r2SCAN gives LaHfRh in #129 a mean Bader charge on lanthanum atoms of 1.05 e, a mean Bader charge on hafnium atoms of 1.30 e and a mean Bader charge on rhodium atoms of -2.35 e.